First-principles data

When Zr2MoWGe4Si4 in Pmm2 (1 + 1 superlattice) is calculated with PET-OMAD-S (machine-learned potential), the bulk modulus B is 151 GPa.
When an atomically thin sheet of Sb₂SeTe₂ (double layer, interlayer rotation 180°, Te at the Se top site) is calculated with LDA (remark: doubtful), the E_vac − E_VBM is 5.37 eV.